Simulation summary

[r²SCAN + Landauer transport] Ag at the Σ3 (111)[1-10] symmetric tilt grain boundary (coherent twin) in fcc Cu, substituting for Cu, 6.02 solute atoms per nm² (remark: this method missed its lab check on pure metals' clean boundaries; the solute hardly binds there; the solute's site lies off the boundary plane; may not be converged): solute contribution to the specific grain boundary resistance = 0.0589 fΩ m², RA product = 0.0840 fΩ m², ⟨R⟩, average electron reflection probability = 8.57 %, Landauer conductance per unit area = 1.020 ×10¹⁵ S/m²
[r²SCAN + Landauer transport] Ta at the Σ5 symmetric tilt GB in bcc Mo with boundary plane (310) and tilt axis [001], sitting substitutionally on Mo positions, solute excess counted as 3.19 solute atoms per nm² (remark: this method missed its lab check on pure metals' clean boundaries; the solute hardly binds there; the solute's site lies off the boundary plane; may not be converged): solute contribution to the specific grain boundary resistance = 0.080 fΩ m², RA product = 0.748 fΩ m², ⟨R⟩, average electron reflection probability = 47.9 %, Landauer conductance per unit area = 0.6400 ×10¹⁵ S/m²
[PBEsol + Landauer transport] carbon at the asymmetric (8 -9 1 5)/(4 -3 -1 -15) grain boundary with 86° misorientation in hexagonal close-packed ruthenium, lowest configuration found in the search, areal density 7.72 solute atoms/nm² (remark: the same calculation in r2SCAN missed its lab check on pure metals' clean boundaries; the solute changed the boundary's structure; a lower structure may exist): solute contribution to the specific grain boundary resistance = 0.042 fΩ m², RA product = 0.858 fΩ m², mean probability of electron backscattering into the (8 -9 1 5) grain for incidence from that grain = 55.5 %, mean probability of electron backscattering into the (4 -3 -1 -15) grain for incidence from that grain = 61.2 %, Landauer conductance per unit area = 0.6799 ×10¹⁵ S/m²